BiScO3 (bismuth scandate) [C2/c] by r²SCAN → κ_ph,a (300 K, r2SCAN BTE) 2.70 W/m-K, component of the lattice thermal conductivity tensor along b at 300 K (DFT-r2SCAN, BTE) 2.25 W/m-K, c-axis lattice thermal conductivity at 300 K from the Boltzmann transport equation with r2SCAN 2.30 W/m-K, phonon mean free path at 50% cumulative lattice thermal conductivity at 300 K (BTE, r2SCAN) 11.5 nm, lattice contribution to the thermal conductivity at 300 K (directional average, single isotope per element, r2SCAN + BTE) 2.47 W/m-K, r2SCAN BTE 4ph share of heat-carrying phonon scattering at T = 300 K 15.3 %
(111) SrLaFeRuO6 surface [Pc] by r²SCAN → surface energy σ 1.28 J/m²
Mg4Ag2In5 [P2/m] by r²SCAN → volume per atom 21.8 A^3/atom
Cu2MgSiTe4 [I-42m] by r²SCAN's bands fitted to HSE06's (with spin-orbit coupling) → bandgap of the input band structure (HSE06 with SOC) 1.37 eV
Y2AgTe [Cmcm] by Boltzmann equation in r²SCAN (remark: without scattering by electrons; metallic, and in good metals electrons carry most of the heat; the lattice part leaves out scattering by electrons, so may be too high) → κ_L,max/κ_L,min at 300 K (r2SCAN, BTE) 3.06, r2SCAN BTE phonon thermal conductivity κ_ph in the direction of poorest heat conduction at 300 K 1.67 W/m-K, κ_l,avg at T = 300 K (r²SCAN) 3.7 W/m-K
Hf2ZrN4 [Pnma] by a calculation of effective masses (r²SCAN on HSE06's structure, without spin-orbit coupling) → absolute CBM offset between spin channels 0.00 eV, splitting between the lowest and next conduction bands at the conduction band minimum 0.27 eV, smallest energy separation to the next band among states near the valence band maximum 0.22 eV, effective hole mass m_h* along the direction of smallest mass 0.49 mₑ, maximum eigenvalue of the hole effective-mass tensor 1.54 mₑ, magnitude of the exchange splitting of the valence band edge 0.00 eV
L12 VPt3, start: r²SCAN by G₀W₀@r²SCAN → excited-electron lifetime at 2 eV from one-shot GW 3.1 fs, electron IMFP at 2 eV (G0W0) 1.1 nm, inelastic lifetime τ of 2 eV holes in the G0W0 approximation 4.9 fs, hole λ_inel (2 eV, G₀W₀) 2.1 nm, electron IMFP at 5 eV (G0W0) 1.1 nm, ratio of majority-spin to minority-spin electron inelastic mean free paths at 2 eV (G0W0) 3.1
Y2TeSe2 [Immm] by AMSET without the carriers' screening of phonons (r²SCAN's bands fitted to HSE06's, with spin-orbit coupling) → ratio of POP to total scattering rate for holes in the pristine crystal at T = 600 K 98 %, AMSET peak σS² along the most favorable axis divided by σS² along the least favorable axis at equal p-type doping and 600 K 3.9, maximum p-type power factor along the best axis at 600 K from AMSET 10.6 μW/(cm K²), σ (p = 10¹⁹ cm⁻³, 600 K, AMSET) 18 S/cm, hole mobility at p = 10¹⁹ cm⁻³ and 600 K (AMSET) 11 cm2/V·s
SiSe (silicon monoselenide) [Cmc21] by r²SCAN → G-modulus 16 GPa, Young's modulus (Y) 38 GPa
(110) Sc3Al5O12 surface [Ia-3d] by r²SCAN → surface energy σ 2.26 J/m²
SmZnSn [P63/mmc] by r²SCAN, from the optical spectrum → free-carrier plasma energy 2.22 eV
Cd2Sn2Sb3P [C2] by r²SCAN → net magnetic moment μ 0.00 μB/atom
Ti3Ag [P4/nmm] by r²SCAN → root mean square Fermi velocity 2.93 10⁵ m/s, plasma energy along the a direction 3.93 eV, unscreened plasma frequency along b 3.93 eV, c-axis plasma frequency 2.83 eV
K4SnSe4 [Pnma] by TASK → excess of the minimum direct energy gap over E_g (DFT, TASK functional) 0.00 eV
Nb3SiN [Cmcm], temperature: 300, grain: 20, mass of: Si, mass: 92.9 by Boltzmann equation in r²SCAN, with Si's mass set to 92.9 (remark: without scattering by electrons; metallic, and in good metals electrons carry most of the heat; the lattice part leaves out scattering by electrons, so may be too high) → r2SCAN Boltzmann-transport lattice thermal conductivity κ_lat at 300 K, averaged over x, y and z, with the mass of one element artificially changed 16.45 W/m-K, phonon thermal conductivity κ_ph in the highest-κ direction at 300 K, from the Boltzmann equation with r2SCAN and a modified mass for one element 19.76 W/m-K, minimum over directions of the lattice thermal conductivity κ_l at 300 K from r2SCAN Boltzmann transport with mass substitution on one element 10.36 W/m-K, r2SCAN-BTE phonon thermal conductivity anisotropy factor (highest/lowest direction) at 300 K after changing the atomic mass of one element 1.91, direction-averaged κ_L at 300 K without isotope scattering (r2SCAN phonon BTE, modified atomic mass for one element) 16.70 W/m-K, a-axis lattice thermal conductivity κ_lat at 300 K with mass substitution on one element (r2SCAN, phonon BTE) 19.76 W/m-K
Th2CuC2 [I4/mmm] by r²SCAN → calculated density 10.21 g/cm³, ΔE vs. competing phases -29 meV per atom, cohesive energy of the solid 6.58 eV per atom, electronic density of states at the Fermi level N(E_F) 0.46 per eV per atom
Y5CSe4 [R-3m] by r²SCAN → width of the energy window where the principal components of Re ε differ in sign 0.00 eV, chroma C* 2, L* 53, a* (+ red, − green) -1, CIELAB b* 1, lowest principal plasma energy 3.47 eV
FeCoSi [P-3m1], double counting: fixed, bands: r2scan, kelvin: 600, wavelength: 5000 by r²SCAN+DMFT at 600 K with a fixed double counting → band gap in the paramagnetic state (DMFT optics) 0.0 eV, DMFT reflectance at 5000 nm 80 %, absorption coefficient at a wavelength of 5000 nm from dynamical mean-field theory 22.6 per μm, optical spectral weight ratio SW_DMFT/SW_band (0.5 eV cutoff) 77 %, α_sol (flat surface, DMFT) 45 %, visible light transmittance of a 10 nm metal film (DMFT) 23 %
Al4B6O15 [R3] by HSE → lattice thermal conductivity along the a axis at 300 K from the Boltzmann transport equation with HSE06 10.11 W/m-K, BTE-calculated LTC along the b axis at 300 K using HSE06 10.11 W/m-K, lattice part of the thermal conductivity parallel to c at 300 K (Boltzmann transport theory, HSE06 hybrid DFT) 22.16 W/m-K, phonon mean free path at 50% cumulative lattice thermal conductivity at 300 K (BTE, HSE06) 72.8 nm, direction-averaged LTC in the isotopically pure limit at 300 K (phonon BTE at the HSE06 level) 14.18 W/m-K, proportion of heat-carrying phonon scattering due to 4-phonon interactions at 300 K (Peierls-Boltzmann equation, HSE06 hybrid functional) 6.4 %
Co3Al2B2 [Cmmm] by r²SCAN, with independent particles → k_film(248 nm) 1.78, Re(ñ) of the film at 248 nm 2.74
lithiophilite (lithium manganese phosphate) by derived from displacements and Berry phases for the dielectric response (r²SCAN+U) → lowest polar phonon frequency 127 1/cm
Cd2ZnS3 [Imm2] by r²SCAN → LTC in the direction of easiest heat flow at 300 K from the phonon Boltzmann equation at the r2SCAN level 11.01 W/m-K, relative increase in r²SCAN κ_lat at T = 300 K on removing phonon-isotope scattering 4.42 %
CaAgGe2 [Pnma] by r²SCAN → G-modulus 29 GPa, Young's modulus (Y) 75 GPa
Zr5CuIn3 [P-62m] by r²SCAN, with independent particles → k_film(193 nm) 2.36, Re(ñ) of the film at 193 nm 2.07, thickness for OD 3 at 193 nm 44 nm